crystal; symmetry; method; hole polaron mass [m_e]
CuCd2GaSe4; I-42m; r2SCAN+rVV10 and r2SCAN; 1.0